With unimolecular rate theory on r2SCAN-D4//PBE0-D3(BJ), we obtain for gaseous CH2CCHNCH2 (10 Pa in N2 carrier gas at 100 Pa) (remark: the same calculation in ωB97M-V missed its lab check on main-group rates; faster routes may be missing) a log10 of an upper bound on the summed rates of all one-step unimolecular decomposition channels in s⁻¹ at 100 °C of -15.9, a log10 of an upper bound on the summed rates of all one-step unimolecular decomposition channels in s⁻¹ at 200 °C of -9.0, a log10 of an upper bound on the summed rates of all one-step unimolecular decomposition channels in s⁻¹ at 300 °C of -4.7, a log10 of an upper bound on the summed rates of all one-step unimolecular decomposition channels in s⁻¹ at 400 °C of -1.8 and a conservative (lower-bound) decomposition temperature, total one-step unimolecular rate of 0.01 s⁻¹ of 390 °C.